Calculated properties

[HISS] yttrium substituting for hafnium near the interface of amorphous HfO₂ on amorphous InGaZn₄O₇, site in the amorphous HfO₂ film, 0.7 Å off interface 1, CN = 5 (O) (remark: one site in one model; involves a charge at which the stack's own anions bond to each other; the same calculation in HSE06 missed its lab check): transition level above valence band of amorphous InGaZn4O7 (+1/-1) = 2.17 eV